DFT results

YMo₃N₆ [P6₃/mcm, No. 193]
functional: the learned potential PET-MAD, at its own relaxed structure and not DFT's
volume V after geometry optimisation with a machine-learned force field: 12.58 Å3/atom
formation energy from a machine learning potential at its own optimized geometries: -0.810 eV per atom
MLIP energy above competing phases (MLIP-relaxed structures): -7 meV per atom

Ca₂TiSe₄ [P2₁/m, No. 11]
functional: the learned potential PET-MAD, at its own relaxed structure and not DFT's
volume V after geometry optimisation with a machine-learned force field: 24.96 Å3/atom
formation energy from a machine learning potential at its own optimized geometries: -1.813 eV per atom
MLIP energy above competing phases (MLIP-relaxed structures): 77 meV per atom